Calculations on orthorhombic AuCOBr [Pmmn] with r2SCAN+D3(BJ) yield a calculated smallest direct gap of 3.577 eV. Calculations on orthorhombic ordered AlAs$_{0.75}$Sb$_{0.25}$ [Pmm2] with GGA-PBEsol yield a volume of 24 Å³ per atom. Calculations on KLiSe [P-6m2] with r²SCAN yield a density of 2.668 g/cm³, a mean distance to the nearest neighbour of 2.825 Å, a lattice constant a of 4.344 Å, a lattice constant c of 4.762 Å and a mean distance from the Se site to its 3 nearest neighbours of 2.508 Å. With r2SCAN+D4, we obtain for trigonal PNSe [P3$_2$] a volume of 18 Å³ per atom.